Calculated properties

- AgCu3 in P4/mmm: DFT (PBEsol) heat of formation 0.1 eV/atom
- Mn2Co4Ga2C in I4/mmm: r2SCAN meta-GGA (remark: doubtful: it relaxed to a cell whose proportions differ from the given one's by over 8%) heat of formation -0.2 eV/atom
- V-Rh-Pt compound V2RhPt3 in Pmm2: r2SCAN meta-GGA heat of formation -0.5 eV/atom
- cesium nickel chloride (Cs2NiCl5) in I4mm: HSE06 hybrid DFT heat of formation -1.5 eV/atom
- Rh-Ag-Ga compound Rh2AgGa2 in P4/mbm: DFT (PBEsol) heat of formation -0.5 eV/atom
- Zr-Ti-V-Mn compound ZrTi2V6Mn3 in Immm: r2SCAN meta-GGA heat of formation 0.0 eV/atom
- Sc-Au-Zn compound Sc2Au2Zn3 in C2/m: r2SCAN meta-GGA heat of formation -0.6 eV/atom
- Mg-Pd-Au compound Mg4Pd5Au in P4/mmm: r2SCAN+rVV10 heat of formation -0.6 eV/atom
- Cu8In6Sn6Bi3Sb in Pm: HSE06 hybrid DFT (remark: doubtful: it includes the strain energy of another functional's geometry) heat of formation 0.0 eV/atom
- ScTi3Co4Ni4 in Cm: DFT (PBEsol) heat of formation -0.4 eV/atom
- CrCo4Ga3 in P4/mmm: MACE-MPA-0 (machine-learned potential) heat of formation -0.2 eV/atom
- BeHg3Te4 in P-43m: DFT (PBEsol) heat of formation -0.2 eV/atom
- hafnium zirconium iridium boride (HfZrIr6B) in F-43m: LAK (remark: doubtful: it includes the strain energy of another functional's geometry) heat of formation -0.9 eV/atom
- niobium molybdenum cobalt silicide (Nb3MoCo4Si4) in Pm: r2SCAN meta-GGA heat of formation -0.6 eV/atom
- K4Ca4AsP3 in I4mm: HSE06 hybrid DFT heat of formation -0.9 eV/atom
- hafnium zirconium nitride (HfZr2N3) in P2_1/m: rMS-RPBEl heat of formation -1.6 eV/atom
- Hf-Pd-Cu compound HfPd2Cu in I4/mmm: vdW-DF3-opt1 (remark: doubtful: it includes the strain energy of another functional's geometry) heat of formation -0.7 eV/atom
- copper silver niobium oxide (CuAgNb2O6) in P2_1: r2SCAN meta-GGA heat of formation -2.1 eV/atom
- Al3SbAs2 in Cmcm: HSE06 hybrid DFT (remark: doubtful: it includes the strain energy of another functional's geometry) heat of formation -0.2 eV/atom
- CeH2P2O6 in P-3m1, atomically thin sheet, 1 layer: rVV10 heat of formation -2.1 eV/atom
- IrGeP in Pmn2_1: GAM heat of formation -0.3 eV/atom
- potassium sodium oxide (KNa7O4) in Imm2: DFT-LDA (remark: doubtful: it includes the strain energy of another functional's geometry) heat of formation -1.4 eV/atom
- SnPb7S2Se4Te2 in I4/mmm: HSE06 hybrid DFT (remark: doubtful: it includes the strain energy of another functional's geometry) heat of formation -0.5 eV/atom
- Co-Pt-Ni compound Co2Pt2Ni3 in I4/mmm: r2SCAN meta-GGA heat of formation 0.0 eV/atom
- Cd4HgSe2Te3 in R3m: PBEsol+D3(BJ) (remark: doubtful: it includes the strain energy of another functional's geometry) heat of formation -0.3 eV/atom
- Ru-Co-Ni-Ag compound Ru2Co3Ni5Ag6 in P1: DFT (PBEsol) heat of formation 0.3 eV/atom
- titanium platinum nickel silicide (Ti3Pt2NiSi3) in P3m1: MS-PBEl (remark: doubtful: it includes the strain energy of another functional's geometry) heat of formation -0.9 eV/atom
- AlGaGe2Se2 in P2/m: r2SCAN+rVV10 heat of formation -0.5 eV/atom
- copper rhodium selenide (Cu2RhSe4) in P2/m: PET-OMat-S (machine-learned potential) heat of formation -0.3 eV/atom
- L21 TaNi2Ga: DFT (PBEsol) heat of formation -0.4 eV/atom
- Sr2MgSb2 in Cmc21: PET-MAD-S 1.6 (machine-learned potential) heat of formation -1.1 eV/atom
- manganese aluminum gallium germanide (Mn2AlGaGe2) in Imma: DFT (PBEsol) heat of formation -0.2 eV/atom